Computed values

When orthorhombic LaSc2Te4 (Cmcm) is calculated with r2SCAN+rVV10, the interband part of Im ε(ω) at a photon energy of 3 eV is 12 and the interband part of Im ε(ω) at a photon energy of 5 eV is 9.1.
When trigonal TlNiMo2O8 (P-3m1) is calculated with r2SCAN+U shifted to the HSE06 gap, the calculated absorption threshold measured from the band-gap energy is 0.31 eV, the direct absorption onset at α = 10 μm⁻¹ is 1.16 eV, the direct absorption coefficient at 589 nm is 2.7 per μm and the ideal solar cell efficiency for a 0.5 μm thick absorber with direct absorption only is 10.2 %.